When Na₂LiBi in P6₃/mmc is calculated with PET-MAD-S 1.6+D3(BJ) (machine-learned potential), the bulk modulus is 22 GPa.

When half-Heusler ZrRhSb is calculated with r²SCAN, the bulk modulus is 149 GPa.